Computed values

ReMoTe4 [P-6m2] by r2SCAN+rVV10 (remark: doubtful: two programs disagree under rev-vdW-DF2) → heat of formation -0.06 eV atom⁻¹
Cr7Ge [Pm-3] by LDA → heat of formation -0.01 eV atom⁻¹
MoZrN2 [P-6] by PET-OMat-S (machine-learned potential) → heat of formation -1.03 eV atom⁻¹
Ga2Cu2La3 [C2/m] by optPBE-vdW (remark: doubtful: it includes the strain energy of another functional's geometry) → heat of formation -0.43 eV atom⁻¹